HSE06 on r²SCAN geometries predicts that Te on Sb's site at the Sb core of the 90° Shockley partial in aluminum antimonide (F-43m) (Burgers vector 1/6⟨112⟩, line along ⟨110⟩, glide plane (111), core structure: glide set, with the double-period reconstruction, one defect per 17.5 Å of line) (remark: not checked against measurements; includes the potential of a charged line, which depends on the cell) has a charge transition level ε(+1/-1) at the dislocation core, relative to the bulk VBM of 0.43 eV and a charge transition level ε(-1/-2) at the dislocation core, relative to the bulk VBM of 0.86 eV.